Simulation summary

Within r2SCAN+rVV10, a 2D sheet of WMo3S8 (space group Cm) (2 monolayers) (remark: doubtful) is found to have an electron affinity of 4.30 eV.